Simulation summary

vdW-DF3-opt1 predicts that the (001) facet of cubic SrPtIn (space group P2_13, cubic) (3.5 Å thick layer) has a work function φ of 3.82 eV.